{"formula": "O in an interstitial site of the (103) symmetric tilt grain boundary about [010] in C11b MoSi2", "case": "area per solute atom of 0.99 nm²", "xc": "RPBE", "remark": "not checked against measurements", "effect of solute on work of separation, per solute atom, Rice-Wang (positive = cohesion-enhancing, negative = embrittling), ground-state solute site on either fracture surface [eV]": -3.31}
{"formula": "a-Si2N2O with NH2, OH and NH surface densities of 1.7, 3.4 and 3.4 nm⁻²", "case": "reaction O-H* + AsH3 → O-AsH2* + H2, simulation cell cross-section 1.18 nm²", "xc": "r2SCAN+rVV10", "remark": "its edge-sharing tetrahedra may be unusually reactive; one patch of a glass that a learned potential made; the slab has a lower form", "length of the As-O bond created by the reaction, measured in the product [Å]": 1.80}
{"formula": "e + SnCl3(OSiH3) → SiH3O + SnCl3+ + 2e (dissociative ionization, gas phase)", "xc": "B2GP-PLYP-D3(BJ)//ωB97X-D3(BJ)", "remark": "not checked against measurements", "thermodynamic energy threshold E_thr at 0 K [eV]": 12.55}
{"formula": "cubic TaC (tantalum(IV) carbide)", "sg": "Fm-3m", "case": "randomly placed W atoms on Ta sites, 2.9 defects per 100 lattice sites, i.e. 6% of the Ta sublattice", "xc": "PBEsol", "d_min(W–W) [Å]": 3.00, "minimum interatomic distance r_min for W-Ta pairs [Å]": 3.06, "minimum interatomic distance r_min for W-C pairs [Å]": 2.14, "d_min(Ta–Ta) [Å]": 3.10, "minimum interatomic distance r_min for Ta-C pairs [Å]": 2.19, "d_min(C–C) [Å]": 3.07}